formula; system; method; remark; reaction energy before product desorption, relative to the separated reactants [eV]; overall energy change of reaction from isolated reactants to isolated products [eV]
Cu native-oxide surrogate, Cu2O(100) with 5.6 bridging OH per square nanometer; "reaction O-H* + MoCl5 → O-MoCl4* + HCl at a full inhibitor layer of bis(dimethylamino)dimethylsilane (bound by SiMe2(NMe2)2 + H* → SiC4H12N* + C2H7N; 1.4 per nm²), 1.43 nm² cell"; HSE06-D3(BJ)//r2SCAN+rVV10; "not checked against measurements; its electronic state is in doubt"; -2.05; -1.54